Computed values

beta-Si3N4, N vacancy defect (Vac_{N}), charge -3, on the N site with 3 Si at 1.73 to 1.74 Å, atom: N with 3 Si at 1.67 to 1.87 Å, 3.0 Å from the defect / r2SCAN (remark: the vacancy's electrons may be shared out unevenly) / Bader charge of N (ground state): -2.32 e / change in the Bader charge of N (from the perfect crystal): -0.01 e